Simulation summary

- zinc-blende GaP (space group F-43m), S migration by the vacancy mechanism, path: the lowest for long-range travel, on P's site, paired with a vacancy of P, charge -2: GGA-PBEsol (remark: a rival form or path lies close; not checked against measurements) activation volume for migration (positive when the barrier increases with pressure) -1.1 Å³, strain derivative of the migration barrier for biaxial strain in the (001) plane (tensile positive), minimum over orientations -8 meV/%, highest slope of migration energy vs. tensile biaxial strain in the (001) plane among hop orientations 28 meV/%, lowest (signed) strain coefficient of the migration energy among orientations, under uniaxial tension along [110] -97 meV/%, max. dE_m/dε over orientations (uniaxial stress ∥ [110], tensile ε > 0) 116 meV/%
- hexagonal La2O3 (space group P-3m1), Au migration by the interstitial mechanism, path: the lowest for long-range travel within one plane, charge +1: HSE (remark: a rival form or path lies close; not checked against measurements) activation volume for migration (positive when the barrier increases with pressure) -6.0 Å³, ∂Em/∂ε_biax in the (001) plane, tensile strain positive 28 meV/%, lowest (signed) strain coefficient of the migration energy among orientations, under uniaxial tension along [100] -8 meV/%, max. dE_m/dε over orientations (uniaxial stress ∥ [100], tensile ε > 0) 29 meV/%
- anatase TiO2 (space group I41/amd), Ar migration by the interstitial mechanism, path: the lowest for long-range travel, charge 0: r²SCAN (remark: a rival form or path lies close; not checked against measurements) activation volume for migration (positive when the barrier increases with pressure) 6.6 Å³, ∂Em/∂ε_biax in the (001) plane, tensile strain positive 35 meV/%, lowest (signed) strain coefficient of the migration energy among orientations, under uniaxial tension along [100] -122 meV/%, max. dE_m/dε over orientations (uniaxial stress ∥ [100], tensile ε > 0) 150 meV/%
- hcp Co (space group P63/mmc), V migration by the vacancy mechanism, path: the lowest for long-range travel, on Co's site, paired with a vacancy of Co: GGA-PBEsol (remark: a rival form or path lies close; the same calculation in RPBE missed its lab check) activation volume for migration (positive when the barrier increases with pressure) 1.7 Å³, ∂Em/∂ε_biax in the (001) plane, tensile strain positive -26 meV/%, lowest (signed) strain coefficient of the migration energy among orientations, under uniaxial tension along [100] -43 meV/%, max. dE_m/dε over orientations (uniaxial stress ∥ [100], tensile ε > 0) 52 meV/%
- fcc gold, diffusion of Au-site Sn via Au vacancies, path: the lowest for long-range travel: RPBE (remark: a rival form or path lies close; the same calculation in PBEsol missed its lab check) activation volume for migration (positive when the barrier increases with pressure) 3.3 Å³, strain derivative of the migration barrier for biaxial strain in the (111) plane (tensile positive), minimum over orientations -21 meV/%, highest slope of migration energy vs. tensile biaxial strain in the (111) plane among hop orientations -1 meV/%, lowest (signed) strain coefficient of the migration energy among orientations, under uniaxial tension along [100] -34 meV/%, max. dE_m/dε over orientations (uniaxial stress ∥ [100], tensile ε > 0) 14 meV/%
- α-tantalum, diffusion of Ta-site Pd via Ta vacancies, path: the lowest for long-range travel: RPBE (remark: the same calculation in PBEsol missed its lab check) activation volume for migration (positive when the barrier increases with pressure) 2.0 Å³, strain derivative of the migration barrier for biaxial strain in the (110) plane (tensile positive), minimum over orientations -36 meV/%, highest slope of migration energy vs. tensile biaxial strain in the (110) plane among hop orientations -9 meV/%, strain derivative of the migration barrier for uniaxial stress along [100] (tensile strain positive) -6 meV/%
- alpha-beryllium oxide, diffusion of Be-site Ca via Be vacancies, path: the lowest for long-range travel within one plane, charge -2: HSE (remark: a rival form or path lies close; not checked against measurements) activation volume for migration (positive when the barrier increases with pressure) 1.9 Å³, ∂Em/∂ε_biax in the (001) plane, tensile strain positive 10 meV/%, lowest (signed) strain coefficient of the migration energy among orientations, under uniaxial tension along [100] -36 meV/%, max. dE_m/dε over orientations (uniaxial stress ∥ [100], tensile ε > 0) 84 meV/%
- cubic niobium (space group Im-3m, no. 229), diffusion of Nb-site Mg via Nb vacancies, path: the lowest for long-range travel: GGA-PBEsol (remark: a rival form or path lies close; this method missed its lab check) activation volume for migration (positive when the barrier increases with pressure) -0.3 Å³